DFT results

Formula & Space group & System & Functional & Remark & Result & experiment \\
\hline
lithium iron fluoride (Li$_2$FeF$_5$) & Cm & - & r²SCAN+U & - & ρ 3.21 g/cm3; formation energy with respect to competing phases 43 meV atom⁻¹ & - \\
K$_2$MnSbCl & P4/nmm & - & r²SCAN+rVV10 & - & net magnetization 0.00 μB per atom & - \\
SnCuDy3Se7 & P6_3 & - & DFT-r2SCAN & 4f moments left out & net magnetization 0.00 μB per atom & - \\
mercury(I) molybdate & P2/c & - & DFT-HSE06 & - & calculated band gap E$_g$ 2.91 eV & - \\
calcium gold antimonide (Ca$_2$Au$_3$Sb) & Pmm2 & - & r²SCAN with spin-orbit coupling & - & average spin splitting at the Fermi level (r2SCAN) 79 meV & - \\
Cu$_6$P$_2$S & P$\bar{3}$m1 & - & DFT-r2SCAN & - & ρ 6.38 g/cm3; formation energy with respect to competing phases 29 meV atom⁻¹; crystal binding energy relative to isolated atoms 3.80 eV per atom; density of states at the Fermi energy 0.37 per eV per atom & - \\
zirconium osmium phosphide (ZrOsP) & P$\bar{6}$2m & - & phonons alone in PBEsol, at 300 K & - & electron λ$_{mfp}$(300 K) 1.1 nm & - \\
lithium nickel antimonide (LiNiSb$_2$) & P$\bar{3}$m1 & - & DFT-r2SCAN & - & ρ 6.40 g/cm3; formation energy with respect to competing phases 6 meV atom⁻¹; crystal binding energy relative to isolated atoms 3.21 eV per atom; density of states at the Fermi energy 0.25 per eV per atom & - \\
alpha-Hg$_3$S$_2$Cl$_2$ & - & - & DFT-HSE06 & - & calculated min. direct gap 3.15 eV & optical gap = 3.2 eV \\
TiGa2Ge & I-4m2 & - & DFT-r2SCAN & - & net magnetization 0.00 μB per atom & - \\
BiCdO$_2$Cl & P2$_1$/m & - & r²SCAN+D4 & - & electron effective mass m* 0.72 m0 & - \\
SrCdGe$_2$O$_6$ & R3 & - & DD-r²SCANH with spin-orbit coupling & - & calculated band gap E$_g$ 4.97 eV & - \\
Sc$_3$N$_2$S & P6$_3$/mmc & - & DFT-r2SCAN & - & ρ(300 K) 17.7 μΩ cm & - \\
Hf2RuPtAs2 & P-4m2 & - & DFT-PBE & - & net magnetization 0.00 μB per atom & - \\
Rb$_2$InBrCl$_2$ & I4/mmm & - & the Bethe-Salpeter equation (on r²SCAN's bands) & - & total oscillator strength of the lowest bright exciton 1.50 per nm³; exciton singlet–triplet splitting 216.7 meV; oscillator strength of the first bright exciton along its strongest polarization direction 2.3 per nm³; E$_b$^BSE (lowest singlet exciton) 0.479 eV; energy of the first bright exciton relative to the lowest singlet exciton 0.000 meV; energy of the first non-dark singlet exciton relative to the lowest singlet 0.000 meV & - \\
thenardite (disodium sulfate) & Fddd & - & DFT-r2SCAN & - & ρ 2.70 g/cm3; formation energy with respect to competing phases -144 meV atom⁻¹; crystal binding energy relative to isolated atoms 4.32 eV per atom & density = 2680 kg/m³, or 2.68 g/cm³ (orthorhombic, 298 K), cohesive energy = 2877.2 kJ/mol (298 K) \\
calcium aluminum selenide (CaAl$_2$Se$_4$) & Cccm & temperature: 300, grain: 50 & Boltzmann equation in PET-MAD, on a structure that the potential relaxed and DFT didn't & - & MLIP-BTE ⟨κ$_{lat}$⟩ at 300 K 1.67 W/mK; κ$_{ph}$ at 300 K along the most thermally conductive direction, from the BTE using a machine learning potential (MLP) 2.73 W/mK; lowest principal lattice thermal conductivity (LTC) at 300 K from a phonon BTE calculation with a machine learning potential (MLP) 1.09 W/mK; highest-to-lowest directional ratio of lattice thermal conductivity κ$_l$ at 300 K obtained by solving the BTE with a machine learning potential (MLP) 2.50; MLIP-BTE average κ$_{lat}$ at 300 K with no isotope scattering 1.69 W/mK; average fractional linewidth Γ/ω at T = 300 K from the phonon BTE with an ML potential 2.5 % & - \\
cesium mercury fluoride (Cs$_2$HgF$_4$) & I4/mmm & - & r²SCAN, of the electrons alone, at long wavelengths & - & n 1.599; birefringence magnitude 0.024 & - \\
Mg2TiGeO6 & R3 & temperature: 300 & Boltzmann equation in PET-MAD, on a structure that the potential relaxed and DFT didn't & - & coherence fraction κ$_C$/κ$_L$ at 300 K (MLIP, BTE) 5 %; MLIP-BTE ratio of four-phonon to total scattering for heat-conducting modes at T = 300 K 3 %; phonon mean free path at 50% cumulative lattice thermal conductivity at 300 K (BTE, machine-learning potential) 32.8 nm & - \\
plumboselite (Pb3O2(SeO3)) & Cmc21 & - & DFT-HSE06 & - & calculated band gap E$_g$ 3.58 eV & - \\
calcium tin hydride (CaSnH) & P4/nmm & - & DFT-PBEsol & - & net magnetization 0.00 μB per atom & - \\
YPt2Si2 & P4/nmm & - & DFT-r2SCAN & - & cell volume per atom 17.1 A^3/atom & - \\
sodium strontium phosphide (Na$_{20}$Sr$_6$P$_3$) & P$\bar{3}$ & - & DFT-PBEsol & - & cell volume per atom 37.9 A^3/atom & - \\
NaMg$_2$Au$_4$ intermetallic & I4/mmm & - & DFT-r2SCAN & - & net magnetization 0.00 μB per atom & - \\